First-principles data

G₀W₀@r2SCAN (with r2SCAN's spin-orbit coupling added) gives Ag2Hg2S3Se2Si (space group C2, no. 5) a calculated direct bandgap Eg,dir (G0W0 with SOC) of 1.35 eV and a calculated difference between the direct and fundamental band gaps (G0W0+SOC) of 0.00 eV.